First-principles data

formula & space group & case & theory & result \\
\hline
Mg3Sn2ZnO6 & P4mm & - & rev-vdW-DF2 & electron effective mass 0.37 m0 \\
Ti3Nb2ZrGe2Si & Amm2 & (010) in-plane biaxial strain of +2.4% & HSE06 & DOS near E_F (about ±0.2 eV) 0.215 states/eV per atom \\